Simulation summary

When a Ga atom (bonded to 4 O; 3.99 Å from the defect) at interstitial H (charge +1; as a hydroxyl; nearest metals Ga at 2.4 Å, Ga at 2.6 Å, Zn at 2.7 Å, Zn at 2.9 Å and In at 3.2 Å) in low-density a-InGaZnO4 (ρ = 4.75 g/cm³) is calculated with HSE06 on r2SCAN geometries (remark: such values missed their lab check; a learned potential made the glass; the sign means little, as η is near 1), the quadrupole coupling C_Q of ⁷¹Ga is 14.1 MHz.